| formula | symmetry | case | functional | result |
|---|---|---|---|---|
| Pt3CdO6 | Cmmm | - | HSEsol | computed smallest direct gap 1.173 eV |
| NS2O | P-1 | - | rVV10 | lowest optical phonon at the zone centre (negative if imaginary) 38.82 cm⁻¹ |
| diphosphorus triselenide | P-3m1 | - | rVV10 | lowest optical phonon at the zone centre (negative if imaginary) -93.27 cm⁻¹ |
| calcium nickel sulfide (CaNi4S8) | R-3m | - | DFT-LDA | density of states within about 0.4 eV of the Fermi level 0.710 states/eV per atom |
| scandium indium gallium nitride (Sc2InGaN4) | R3m | under uniaxial strain of +0.8% in the [0001] direction | GGA-PBEsol | lattice constant a 3.157 Å; lattice constant c 30.87 Å; density 6.179 g/cm³; mean distance to the nearest neighbour 2.211 Å; shortest distance from N to its first shell of neighbours 2.170 Å; longest distance from N to its first shell of neighbours 2.308 Å |
| scandium indium nitride (ScInN2) | P4mm | - | LMBJ | hole mass (harmonic mean over directions) 0.737 m_e |
| Al2SSe2 | C2/m | - | GGA-PBEsol | lowest optical phonon at the zone centre (negative if imaginary) 70.26 cm⁻¹ |
| intermetallic Sc2PdAu | Fm-3m | - | DFT-LDA | density of states within about 0.2 eV of the Fermi level 0.806 states/eV per atom; mean Fermi velocity 5.060 10⁵ m/s |